Calculated properties

Crystal  Space group  Theory  CIE L*  Color coordinate a*  CIELAB b*  Chroma C*
tetragonal Pd2YbSiP  I4mm  DFT (r2SCAN)  73  2  8  8
rhombohedral Zn2Au2Pd3  R-3m  DFT (r2SCAN)  81  0.00  4  4
Ca2Pt7Al12  P-6  DFT (r2SCAN)  79  1  7  7
tetragonal CuTbSb2  P4/nmm  DFT (r2SCAN)  75  1  1  2
cubic Ga2Ni  Fm-3m  DFT (r2SCAN)  75  9  1  9
orthorhombic Sn4PdIrCa2  Amm2  DFT (r2SCAN)  75  2  0.00  2
NiRh5Al4  P4/mmm  DFT (r2SCAN)  79  1  2  2
orthorhombic InCu3S4  Pmn2_1  DFT (r2SCAN)  36  -9  -16  18
monoclinic BiAu6AgBa2  C2/m  DFT (r2SCAN)  82  0.00  5  5
tetragonal Al3Cu4MgLa2  P-4m2  DFT (r2SCAN)  78  2  0.00  2
GeIrS4  C2/m  r²SCAN+rVV10  60  -4  -7  8
monoclinic SnSc5Te5  C2/m  r²SCAN+rVV10  68  -1  -1  2
tetragonal NiBa2O4  I4/mmm  r²SCAN+U  53  5  10  11
hexagonal Ga3La2Ge  P-6m2  DFT (r2SCAN)  75  3  1  4
orthorhombic Pd3IrY4  Pmm2  DFT (r2SCAN)  77  0.00  3  3
hexagonal RhTi4C2Se  P-6m2  DFT (r2SCAN)  75  -2  4  5